[r²SCAN, from the optical spectrum] rhombohedral Zn₁₇Th₂ in R3̄m: Drude plasma energy ħω_p = 3.96 eV
[r²SCAN+rVV10] orthorhombic TlRbP₂Se₆ in Imm2: lowest optical phonon frequency = 19 1/cm, highest zone-centre vibrational frequency including the LO shift = 513 1/cm, Tl vibrational wavenumber (in phase with its own images) = 36 1/cm
[r2SCAN meta-GGA] orthorhombic Al₂PtBa in Cmcm: enthalpy of formation = -0.9 eV atom⁻¹
[r²SCAN+rVV10] GeI2 in P63mc: minimum optical phonon frequency at q = 0 = 17 1/cm, highest zone-centre vibrational frequency including the LO shift = 189 1/cm, mean infrared-active phonon frequency = 62 1/cm